Computed values

DFT-r2SCAN run on Y6AsBi3Sb2 (space group No. 5) finished: lattice constant a = 7.604 Å, lattice constant b = 13.14 Å, lattice constant c = 7.596 Å, density = 6.860 g/cm³, mean distance to the nearest neighbour = 3.035 Å, β of the conventional cell = 109.4 °
DFT-HSE06 run on orthorhombic calcium zirconate finished: lattice constant a = 5.764 Å, lattice constant b = 8.012 Å, lattice constant c = 5.583 Å, density = 4.619 g/cm³, mean distance to the nearest neighbour = 2.142 Å, shortest distance from O to its first shell of neighbours = 2.091 Å [lab value: a = 4.02 Å (perovskite, pseudocubic cell, on the paper's own axes), density = 4.621 g/cm³ (perovskite type, X-ray cell volume)]
DFT-r2SCAN run on Al7P6Sb (space group No. 8), +1.5% uniaxial strain along [010] finished: lattice constant a = 13.03 Å, lattice constant b = 3.998 Å, lattice constant c = 11.73 Å, density = 2.709 g/cm³, mean distance to the nearest neighbour = 2.387 Å, shortest distance from P to its first shell of neighbours = 2.355 Å
DFT-r2SCAN run on Ti2AlO (space group No. 194) finished: lattice constant a = 2.893 Å, lattice constant c = 14.13 Å, density = 4.498 g/cm³, mean distance to the nearest neighbour = 2.291 Å